Computed values

Compound  Space group  System  Functional  Remark  Result
Hg3 Se2 Sn1 Te2  #42  -  GGA-PBEsol  -  formation energy -0.16 eV/atom
Ca1 La1  #166  -  GGA-PBEsol  -  density of states within about 0.2 eV of the Fermi level 1.737 states/eV per atom; mean Fermi velocity 2.666 10⁵ m/s; Drude plasma energy (mean over directions) 3.657 eV; Drude plasma energy (in the basal plane) 3.813 eV; Drude plasma energy (along c) 3.322 eV; resistivity times mean free path, ρλ (mean over directions) 12.12 10⁻¹⁶ Ω m²
Ge1 Ir1 Ta1  #187  -  GGA-PBEsol  -  volume 15.2 Å³/atom
Pt2 S1 Se5 Zr1  #156  -  LDA  -  density of states within about 0.2 eV of the Fermi level 0.127 states/eV per atom
Ag3 Cu1 Ni1  #8  pressurized to 4 GPa  r²SCAN  -  lattice constant a 8.553 Å; lattice constant b 3.855 Å; lattice constant c 5.997 Å; density 10.36 g/cm³; mean distance to the nearest neighbour 2.652 Å; shortest distance from Ni to its first shell of neighbours 2.646 Å
Ba3 Ca1 Se4  #123  -3% uniaxial strain parallel to [110]  r²SCAN  -  lattice constant a 4.553 Å; lattice constant c 13.00 Å; density 4.735 g/cm³; mean distance to the nearest neighbour 3.126 Å; shortest distance from Ba to its first shell of neighbours 3.160 Å; longest distance from Ba to its first shell of neighbours 3.432 Å
Pd1 Pt1 Ru2  #123  using the Fe₂PtPd cell parameters  r2SCAN+rVV10  -  density of states within about 0.2 eV of the Fermi level 1.312 states/eV per atom; mean Fermi velocity 4.235 10⁵ m/s
Se2 Te3 Zn5  #119  -  PET-OMAD-S (machine-learned potential)  -  formation energy -0.49 eV/atom
Ga1 Ni2 Y2  #71  under biaxial strain of -1.5% in the (001) plane  r²SCAN  -  density of states within about 0.2 eV of the Fermi level 0.648 states/eV per atom; energy relative to the unstrained cell 3.480 meV/atom; mean in-plane stress, positive in tension -2.141 GPa
Si1 Sn1  #166  -1% uniaxial strain parallel to [0001]  OFR2  doubtful  mean Fermi velocity 4.353 10⁵ m/s
Ga6AsSb5  Pmm2  -  r²SCAN  -  formation energy -0.25 eV/atom
As1 In7 N2 P4  #160  ε = -2.25% along [112̄0], all other strain components zero  GGA-PBEsol  -  energy relative to the unstrained cell 4.354 meV/atom; uniaxial stress, positive in tension -2.673 GPa
As1 Sc2  #129  -  GGA-PBEsol  -  bulk modulus 92 GPa
In1 La2 Zn1  #25  -  WC  -  density of states within about 0.2 eV of the Fermi level 0.926 states/eV per atom; mean Fermi velocity 2.454 10⁵ m/s
Cu3 Ge1 Sr2  #166  -  GGA-PBEsol  -  elastic constant C33 93.51 GPa; elastic constant C44 23.89 GPa; Drude plasma energy (mean over directions) 4.820 eV; Drude plasma energy (in the basal plane) 4.329 eV; Drude plasma energy (along c) 5.678 eV; resistivity times mean free path, ρλ (mean over directions) 13.66 10⁻¹⁶ Ω m²
Ge1 In2 Te1  #122  under biaxial strain of +1.6% in the (001) plane  PET-MAD-S 1.6 (machine-learned potential)  -  volume 32.9 Å³/atom